Computed values

Fe2CoPt(101) surface (P4/mmm, tetragonal) | DFT-r2SCAN | surface energy 2.2 J/m²